Compound	Symmetry	Theory	DOS within ~0.4 eV of E_F [states/eV per atom]
Ni3CoSi8	Pm-3m, cubic	DFT (LDA)	0.216